Within HSE06, TaVO5 [Cmcm] is found to have a theoretical bandgap of 3.68 eV.

Within r2SCAN+U, Ni7Ga2O10(0 0 1) [P2_1/m] is found to have a specific surface energy of 1.57 J/m².

AgZn2GaSe4 [I-42m] was studied in r2SCAN+rVV10, where its theoretical density equals 5.53 g cm⁻³, its formation energy ΔE_cp relative to the most competing phases equals 9 meV/atom and its atomisation energy per atom equals 3.21 eV atom⁻¹.

Within r2SCAN, an isolated Cu solute atom in HfZr2WC4 [R-3m] is found to have a copper heat of solution of 2.74 eV, a ΔH_sol(Cu) at saturation of 2.74 eV, a lattice volume change per dissolved copper atom of 10.6 Å^3 and a change in heat of solution ΔH_sol on going from the elemental reference to saturation of 0.00 eV.